Calculated properties

formula & symmetry & functional & remark & mixing enthalpy with respect to C2/m CoTeBr and C2/m CrTeBr [meV atom⁻¹] \\
\hline
triclinic CrCoTe$_2$Br$_2$ & P$\bar{1}$ & HISS & doubtful: it includes the strain energy of another functional's geometry & -27.95 \\
triclinic Cr$_3$CoTe$_4$Br$_4$ & P1 & HSE06 hybrid DFT & doubtful: it includes the strain energy of another functional's geometry & 0.865 \\